DFT results

- AlNbO₄ (aluminium niobate) [P2₁/c], constrained to the ScNbO₄ lattice: r2SCAN (remark: without LO-TO splitting) highest Γ-point phonon frequency 738 cm⁻¹
- Rb₄AuHCl₂ [P2/m]: PBEsol volume per atom 35 Å3/atom
- Li₂RhSb [F4̄3m]: rev-vdW-DF2 volume per atom 16 Å3/atom
- BaHgSn [P-6m2]: PBEsol density 7.615 g cm⁻³, ⟨dNN⟩ 3.099 angstrom, a-axis length 4.829 angstrom, lattice parameter c 4.930 angstrom, ⟨d⟩ from the Hg site to its 3 NNs 2.788 angstrom
- Mo₃Ru₂Cu₃ [Amm2]: PBEsol incompressibility 240 GPa
- Rh8CuAu [P4/m]: PET-MAD-S 1.6 (machine-learned potential) volume per atom 14 Å3/atom
- Cu2Al2SeS3 [Pm]: HSE06 theoretical band-gap energy 3.9 eV
- CsKCd2Cl4Br2 [I4/mmm]: HSE06 (remark: doubtful: the cell and its end members may not have kept one structure) enthalpy of mixing ΔH_mix from the P4/mmm end members CsCdCl₂Br and KCdCl₂Br 1.104 meV per atom